First-principles data

crystal & symmetry & functional & result \\
\hline
CaSO3 & Ama2 & DFT-r2SCAN & magnitude of e²qQ/h at the S site 34.6 MHz; highest S NQR frequency 17.3 MHz \\
CsLuCdTe3 & Cmcm & r²SCAN+rVV10 & magnitude of e²qQ/h at the Lu site 823 MHz; highest Lu NQR frequency 176 MHz; cadmium electric field gradient (Vzz) -4.92 ×10²¹ V/m²; asymmetry parameter η of the Cd EFG tensor 0.50 \\
Ba2Cu2Ga & Immm & DFT-r2SCAN & magnitude of e²qQ/h at the Cu site 22.7 MHz; highest Cu NQR frequency 12.0 MHz; gallium electric field gradient (Vzz) 3.76 ×10²¹ V/m²; asymmetry parameter η of the Ga EFG tensor 0.93; magnitude of e²qQ/h at the Ga site 15.5 MHz; highest Ga NQR frequency 8.81 MHz \\
Zr6CoSb2 & P-62m & DFT-r2SCAN & magnitude of e²qQ/h at the Sb site 7.47 MHz; highest Sb NQR frequency 2.24 MHz \\
NaMnBr2Cl & Cmcm & r²SCAN+U+rVV10 & magnitude of e²qQ/h at the Mn site 3.77 MHz; highest Mn NQR frequency 1.08 MHz; bromine electric field gradient (Vzz) -14.3 ×10²¹ V/m²; asymmetry parameter η of the Br EFG tensor 0.29; magnitude of e²qQ/h at the Br site 107 MHz; highest Br NQR frequency 54.2 MHz \\
CuMgP2O7 & P2_1/c & r²SCAN+U & magnitude of e²qQ/h at the Mg site 6.12 MHz; highest Mg NQR frequency 1.77 MHz \\
RbLiFe2Cl8 & C2/m & r²SCAN+U+rVV10 & magnitude of e²qQ/h at the Li site 0.036 MHz; highest Li NQR frequency 0.020 MHz; iron electric field gradient (Vzz) -1.67 ×10²¹ V/m²; asymmetry parameter η of the Fe EFG tensor 0.05 \\
Cs2Cu2HgCl6 & C2/m & r²SCAN+rVV10 & magnitude of e²qQ/h at the Cu site 58.2 MHz; highest Cu NQR frequency 29.1 MHz \\
Cd2PbAs2 & P-3m1 & r²SCAN+rVV10 & magnitude of e²qQ/h at the As site 0.352 MHz; highest As NQR frequency 0.176 MHz \\
LaAu2GaAl & I-4m2 & DFT-r2SCAN & magnitude of e²qQ/h at the Ga site 11.9 MHz; highest Ga NQR frequency 5.94 MHz; aluminum electric field gradient (Vzz) -1.45 ×10²¹ V/m²; asymmetry parameter η of the Al EFG tensor 0.00; magnitude of e²qQ/h at the Al site 5.15 MHz; highest Al NQR frequency 1.54 MHz \\
Na3Li(NO3)4 & R32 & DFT-r2SCAN & magnitude of e²qQ/h at the Li site 0.028 MHz; highest Li NQR frequency 0.014 MHz \\
Zr2TiN3 & I4/mmm & DFT-r2SCAN & magnitude of e²qQ/h at the Ti site 15.0 MHz; highest Ti NQR frequency 3.22 MHz \\
Ba3Pd4Zn4 & I-43m & DFT-r2SCAN & magnitude of e²qQ/h at the Pd site 106 MHz; highest Pd NQR frequency 31.9 MHz; zinc electric field gradient (Vzz) -8.93 ×10²¹ V/m²; asymmetry parameter η of the Zn EFG tensor 0.00; magnitude of e²qQ/h at the Zn site 26.3 MHz; highest Zn NQR frequency 7.90 MHz \\
RuSbP & P21/c & DFT-r2SCAN & magnitude of e²qQ/h at the Sb site 287 MHz; highest Sb NQR frequency 78.3 MHz; phosphorus electric field gradient (Vzz) -6.04 ×10²¹ V/m²; asymmetry parameter η of the P EFG tensor 0.77 \\
CaBiO2F & P2_1/m & DFT-r2SCAN & magnitude of e²qQ/h at the Bi site 622 MHz; highest Bi NQR frequency 103 MHz; fluorine electric field gradient (Vzz) 1.54 ×10²¹ V/m²; asymmetry parameter η of the F EFG tensor 0.06 \\
Ta2V2C3 & C2/m & DFT-r2SCAN & magnitude of e²qQ/h at the V site 7.78 MHz; highest V NQR frequency 1.65 MHz \\
NbNiZn2 & P4/mmm & DFT-r2SCAN & magnitude of e²qQ/h at the Ni site 3.03 MHz; highest Ni NQR frequency 1.51 MHz; zinc electric field gradient (Vzz) -2.01 ×10²¹ V/m²; asymmetry parameter η of the Zn EFG tensor 0.00; magnitude of e²qQ/h at the Zn site 5.94 MHz; highest Zn NQR frequency 1.78 MHz \\
HCl & Cmc21 & r²SCAN+rVV10 & magnitude of e²qQ/h at the Cl site 55.1 MHz; highest Cl NQR frequency 27.7 MHz \\
YAgGa & C2/m & DFT-r2SCAN & magnitude of e²qQ/h at the Ga site 23.1 MHz; highest Ga NQR frequency 11.7 MHz \\
NbVO4 & I4_1md & r²SCAN+U & magnitude of e²qQ/h at the V site 8.30 MHz; highest V NQR frequency 1.73 MHz \\
K8I3BrCl4 & R-3m & r²SCAN+rVV10 & magnitude of e²qQ/h at the Br site 25.8 MHz; highest Br NQR frequency 12.9 MHz \\
ZnNiGaO4 & C2/c & r²SCAN+U & magnitude of e²qQ/h at the Ni site 21.0 MHz; highest Ni NQR frequency 10.5 MHz; gallium electric field gradient (Vzz) -3.75 ×10²¹ V/m²; asymmetry parameter η of the Ga EFG tensor 0.50; magnitude of e²qQ/h at the Ga site 15.5 MHz; highest Ga NQR frequency 8.07 MHz \\
MgTiV(PO4)3 & Cc & r²SCAN+U & magnitude of e²qQ/h at the Ti site 2.69 MHz; highest Ti NQR frequency 0.555 MHz; vanadium electric field gradient (Vzz) -6.94 ×10²¹ V/m²; asymmetry parameter η of the V EFG tensor 0.97; magnitude of e²qQ/h at the V site 8.73 MHz; highest V NQR frequency 1.68 MHz \\
GeNbS3 & Pnma & r²SCAN+rVV10 & magnitude of e²qQ/h at the Nb site 38.2 MHz; highest Nb NQR frequency 5.95 MHz \\
HfTi2AlN & Cmcm & DFT-r2SCAN & magnitude of e²qQ/h at the Ti site 24.3 MHz; highest Ti NQR frequency 5.19 MHz; aluminum electric field gradient (Vzz) 2.93 ×10²¹ V/m²; asymmetry parameter η of the Al EFG tensor 0.19; magnitude of e²qQ/h at the Al site 10.4 MHz; highest Al NQR frequency 3.09 MHz \\
MgHfO3 & R3c & DFT-r2SCAN & magnitude of e²qQ/h at the Hf site 812 MHz; highest Hf NQR frequency 174 MHz; oxygen electric field gradient (Vzz) -1.58 ×10²¹ V/m²; asymmetry parameter η of the O EFG tensor 0.13; magnitude of e²qQ/h at the O site 0.978 MHz; highest O NQR frequency 0.292 MHz \\
CaLa2Co & R-3m & DFT-r2SCAN & magnitude of e²qQ/h at the La site 5.37 MHz; highest La NQR frequency 1.15 MHz; cobalt electric field gradient (Vzz) -0.51 ×10²¹ V/m²; asymmetry parameter η of the Co EFG tensor 0.00; magnitude of e²qQ/h at the Co site 5.22 MHz; highest Co NQR frequency 1.12 MHz \\
NaBiSnCl6 & P-31c & r²SCAN+rVV10 & magnitude of e²qQ/h at the Bi site 37.4 MHz; highest Bi NQR frequency 6.23 MHz; tin electric field gradient (Vzz) 0.87 ×10²¹ V/m²; asymmetry parameter η of the Sn EFG tensor 0.00; chlorine electric field gradient (Vzz) 10.9 ×10²¹ V/m²; asymmetry parameter η of the Cl EFG tensor 0.59 \\
LaGeF & Cmcm & DFT-r2SCAN & magnitude of e²qQ/h at the Ge site 40.6 MHz; highest Ge NQR frequency 6.48 MHz; fluorine electric field gradient (Vzz) 0.76 ×10²¹ V/m²; asymmetry parameter η of the F EFG tensor 0.27 \\
TiVC & I-42d & DFT-r2SCAN & magnitude of e²qQ/h at the V site 10.5 MHz; highest V NQR frequency 2.10 MHz; carbon electric field gradient (Vzz) 0.36 ×10²¹ V/m²; asymmetry parameter η of the C EFG tensor 0.35 \\
Ta3AsSe3 & P6_3/m & DFT-r2SCAN & magnitude of e²qQ/h at the As site 3.42 MHz; highest As NQR frequency 1.71 MHz; selenium electric field gradient (Vzz) 3.66 ×10²¹ V/m²; asymmetry parameter η of the Se EFG tensor 0.04 \\
EuCu2Si2 & I4/mmm & DFT-r2SCAN & magnitude of e²qQ/h at the Cu site 5.31 MHz; highest Cu NQR frequency 2.66 MHz; silicon electric field gradient (Vzz) 1.70 ×10²¹ V/m²; asymmetry parameter η of the Si EFG tensor 0.02 \\